Computed values

Task: estimate the rev-vdW-DF2 result for CHCHCCH* on Rh(100).
Answer: shortest C-Rh distance (adsorbate C, surface Rh) 1.99 Å, internal C-H bond length of the adsorbate 1.10 Å and longest intra-adsorbate C-C bond length 1.46 Å